{"compound": "ZnMe2 adsorbed on bare CoSi2(111), ending in a Si-Co-Si trilayer", "system": "undissociated, 0.91 molecules/nm²", "method": "rev-vdW-DF2", "remark": "not checked against measurements; at best metastable, as a reacted form is lower in r2SCAN+rVV10", "adsorption energy E_ads (negative = exothermic) [eV]": -0.37}
{"compound": "AlI adsorbed on Al/Ni-terminated NiAl(110)", "method": "r2SCAN+rVV10//rev-vdW-DF2", "remark": "the same calculation in rev-vdW-DF2 missed its lab check", "E_ads (negative if bound) [eV]": -2.95, "formation energy w.r.t. Al(s) + HI(g) + H2(g) [eV]": -2.10}
{"compound": "HF on hydroxyl-covered α-Al2O3 (0001) with μ1-OH and bridging OH densities of 5.1 and 5.1 nm⁻², respectively", "system": "undissociated, 0.73 molecules/nm²", "method": "RPBE-D3//r2SCAN+rVV10", "remark": "not checked against measurements; at best metastable, as a reacted form is lower in r2SCAN+rVV10", "adsorption energy E_ads (negative = exothermic) [eV]": -0.73}
{"compound": "SiH3N(CH3)2 adsorbed on tetragonal MoSi2(110) with mixed Mo/Si termination", "method": "r2SCAN+rVV10//rev-vdW-DF2", "remark": "the same calculation in rev-vdW-DF2 missed its lab check; some starts fell apart, so it may be short-lived", "E_ads (negative if bound) [eV]": -1.90, "formation energy relative to CH4(g), NH3(g), SiH4(g) and H2(g) [eV]": -0.04}
{"compound": "CF3CHO adsorbed on the Ir(111) surface", "method": "r2SCAN+rVV10//rev-vdW-DF2", "remark": "the same calculation in rev-vdW-DF2 missed its lab check", "E_ads (negative if bound) [eV]": -1.50, "formation energy relative to H2O(g), CH4(g), HF(g) and H2(g) [eV]": 3.67}
{"compound": "Al(Me-amd)Cl2 adsorbed on Al/Co-terminated CoAl(110)", "system": "Me-amd: N,N'-dimethylacetamidinate", "method": "r2SCAN+rVV10//rev-vdW-DF2", "remark": "the same calculation in rev-vdW-DF2 missed its lab check; the slab's lower magnetic state isn't used", "E_ads (negative if bound) [eV]": -2.35, "formation energy w.r.t. Al(s) + CH4(g) + NH3(g) + HCl(g) + H2(g) [eV]": -0.96}
{"compound": "atomic Cl adsorbed on bare Cu(110)", "system": "coverage 0.93 per nm²", "method": "vdW-DF2", "remark": "the same calculation in r2SCAN+rVV10 missed its lab check", "adsorption energy E_ads (negative = exothermic) [eV]": -3.23, "adsorption energy using one-half the total energy of free Cl2 as the zero [eV]": -2.09}
{"compound": "SiH2(NEt2)2 adsorbed on amorphous HfO2 with 6.7 OH per nm²", "system": "coverage 0.42 per nm², intact", "method": "HSE06-D3//r2SCAN+rVV10", "remark": "not checked against measurements; one small patch, and a learned potential made the glass", "adsorption energy E_ads (negative = exothermic) [eV]": -1.59}
{"compound": "atomic F adsorbed on Ni/Si-terminated NiSi(010) (axes b < a < c)", "method": "RPBE//rev-vdW-DF2", "remark": "the same calculation in rev-vdW-DF2 missed its lab check", "E_ads (negative if bound) [eV]": -4.99, "ΔE_form (ref. HF(g) and H2(g)) [eV]": -1.31}
{"compound": "BCl3 adsorbed on Ge(100)-(2×1) with one OH and one H per dimer, all OH on the same side of the row", "system": "undissociated, 0.78 molecules/nm²", "method": "HSE06-D3//r2SCAN+rVV10", "remark": "not checked against measurements; at best metastable, as a reacted form is lower in r2SCAN+rVV10", "adsorption energy E_ads (negative = exothermic) [eV]": -1.51}
{"compound": "Si(OEt)4 adsorbed on α-quartz SiO2(0001) with 9.7 geminal silanols per nm²", "system": "undissociated, 0.70 molecules/nm²", "method": "HSE06-D3//r2SCAN+rVV10", "remark": "the same calculation in r2SCAN+rVV10 missed its lab check", "adsorption energy E_ads (negative = exothermic) [eV]": -0.85}
{"compound": "SiF4 adsorbed on Si(100)-(2×1) with one OH and one H per dimer, all OH on the same side of the row", "system": "undissociated, 0.85 molecules/nm²", "method": "r2SCAN+rVV10", "remark": "not checked against measurements", "adsorption energy E_ads (negative = exothermic) [eV]": -0.43}
{"compound": "SiMe3(NMe2) adsorbed on Ru(0001), with a full layer of H in fcc hollows", "system": "undissociated, 0.99 molecules/nm²", "method": "r2SCAN+rVV10", "remark": "not checked against measurements", "adsorption energy E_ads (negative = exothermic) [eV]": -0.71}
{"compound": "SiMe2(NMe2)2 adsorbed on hydroxylated bixbyite Y2O3(111), with 3.1 bridging OH per nm²", "system": "undissociated, 0.52 molecules/nm²", "method": "rev-vdW-DF2//r2SCAN+rVV10", "remark": "not checked against measurements", "adsorption energy E_ads (negative = exothermic) [eV]": -0.81}
{"compound": "cyclo-CH2CH2CH2CHCH adsorbed on Rh(211)", "method": "optB88-vdW//rev-vdW-DF2", "remark": "the same calculation in rev-vdW-DF2 missed its lab check", "E_ads (negative if bound) [eV]": -1.86, "ΔE_form (ref. CH4(g) and H2(g)) [eV]": 2.94}
{"compound": "H2S/bixbyite-In2O3(111) (clean surface)", "system": "undissociated, 0.56 molecules/nm²", "method": "r2SCAN+rVV10", "remark": "not checked against measurements; at best metastable, as a reacted form is lower in r2SCAN+rVV10", "adsorption energy E_ads (negative = exothermic) [eV]": -0.71}
{"compound": "NbCp(CO)4 adsorbed on Si-terminated NbSi2(10-12) precovered with 15.6 Nb per nm²", "system": "cell cross-section 2.05 nm^2", "method": "r2SCAN+rVV10//rev-vdW-DF2", "remark": "the same calculation in rev-vdW-DF2 missed its lab check on clean surfaces; the surface itself rearranges; it may split as it lands", "E_ads (negative if bound) [eV]": -9.98}
{"compound": "AlEt3 adsorbed on bare anatase TiO2(101)", "system": "undissociated, 0.86 molecules/nm²", "method": "r2SCAN+rVV10", "remark": "not checked against measurements; counts from the monomer, though the vapour can be largely dimers; at best metastable, as a reacted form is lower in r2SCAN+rVV10", "adsorption energy E_ads (negative = exothermic) [eV]": -2.02}
{"compound": "Hf(NMe2)4 adsorbed on bare monoclinic ZrO2(-111)", "system": "undissociated, 0.75 molecules/nm²", "method": "RPA+rSE@PBEsol//r2SCAN+rVV10", "remark": "not checked against measurements", "adsorption energy E_ads (negative = exothermic) [eV]": -3.91}
{"compound": "CH3NH2/Al3Ta(110) (Al-terminated)", "method": "RPBE//rev-vdW-DF2", "remark": "the same calculation in rev-vdW-DF2 missed its lab check", "E_ads (negative if bound) [eV]": -0.61, "formation energy E_f with respect to gaseous CH4, NH3 and H2 [eV]": 0.55}
{"compound": "WF6/AlN(10-10) adsorption system with a bare substrate", "system": "undissociated, 1.08 molecules/nm²", "method": "ωB97M-V//r2SCAN+rVV10", "remark": "not checked against measurements; partly dissociated, with a bond stretched by over 18%; at best metastable, as a reacted form is lower in r2SCAN+rVV10", "adsorption energy E_ads (negative = exothermic) [eV]": -4.04}
{"compound": "tricarbonyl(2,3-dimethylbutadiene)ruthenium adsorbed on W(110), with half a layer of O in threefold hollows (2×1)", "system": "undissociated, 0.88 molecules/nm²", "method": "rev-vdW-DF2", "remark": "not checked against measurements; at best metastable, as a reacted form is lower in r2SCAN+rVV10", "adsorption energy E_ads (negative = exothermic) [eV]": -1.43}
{"compound": "CO2 adsorbed on Si-terminated ZrSi2(021) (axes c < a < b)", "method": "r2SCAN+rVV10//rev-vdW-DF2", "remark": "the same calculation in rev-vdW-DF2 missed its lab check", "E_ads (negative if bound) [eV]": -0.80, "formation energy E_f with respect to gaseous H2O, CH4 and H2 [eV]": 1.53}
{"compound": "AlH2Br adsorbed on the Mo(110) surface", "method": "optB88-vdW//rev-vdW-DF2", "remark": "the same calculation in rev-vdW-DF2 missed its lab check; some starts fell apart, so it may be short-lived", "E_ads (negative if bound) [eV]": -3.05, "formation energy w.r.t. Al(s) + HBr(g) + H2(g) [eV]": -3.42}
{"compound": "SiMeCl3 adsorbed on Si0.5Ge0.5(100)-(2×1), with one H on each dimer atom", "system": "undissociated, 0.82 molecules/nm²", "method": "RPBE-D3//r2SCAN+rVV10", "remark": "not checked against measurements; one random arrangement of the alloy", "adsorption energy E_ads (negative = exothermic) [eV]": -0.32}
{"compound": "CH3C(CH2)NCCH2 adsorbed on Si-terminated NiSi2(111)", "method": "rev-vdW-DF2", "remark": "this method missed its lab check", "E_ads (negative if bound) [eV]": -2.42, "formation energy E_f with respect to gaseous CH4, NH3 and H2 [eV]": 5.07}
{"compound": "NH3 adsorbed on β-Si3N4(0001) with 6.0 Cl and 6.0 NH per nm²", "system": "coverage 0.67 per nm², intact", "method": "RPBE-D3//r2SCAN+rVV10", "remark": "not checked against measurements", "adsorption energy E_ads (negative = exothermic) [eV]": -0.16}
{"compound": "Ti(OiPr)4 adsorbed on bare β-Ga2O3(010)", "system": "undissociated, 0.49 molecules/nm²", "method": "ωB97M-V//r2SCAN+rVV10", "remark": "not checked against measurements; the surface is metastable, as it has a lower form", "adsorption energy E_ads (negative = exothermic) [eV]": -5.05}
{"compound": "chlorine adatom on a clean gold (111) surface", "system": "areal density of adsorbates: 0.86 nm⁻²", "method": "rev-vdW-DF2", "remark": "the same calculation in r2SCAN+rVV10 missed its lab check; the real surface's reconstruction is left out", "adsorption energy E_ads (negative = exothermic) [eV]": -2.57, "adsorption energy using one-half the total energy of free Cl2 as the zero [eV]": -1.15}
{"compound": "CH2CO adsorbed on the Co(0001) surface", "method": "RPBE//rev-vdW-DF2", "remark": "the same calculation in rev-vdW-DF2 missed its lab check", "E_ads (negative if bound) [eV]": -0.37, "formation energy E_f with respect to gaseous CH4, H2O and H2 [eV]": 3.58}
{"compound": "RuCpEt(CO)2 adsorbed on diamond(100)-(2×1), with one H on each dimer atom", "system": "undissociated, 0.99 molecules/nm²", "method": "rev-vdW-DF2//r2SCAN+rVV10", "remark": "not checked against measurements", "adsorption energy E_ads (negative = exothermic) [eV]": -0.50}
{"compound": "AlCl/RuAl(100) (Al-terminated)", "method": "optB88-vdW//rev-vdW-DF2", "remark": "the same calculation in rev-vdW-DF2 missed its lab check", "E_ads (negative if bound) [eV]": -1.44, "formation energy w.r.t. Al(s) + HCl(g) + H2(g) [eV]": -1.24}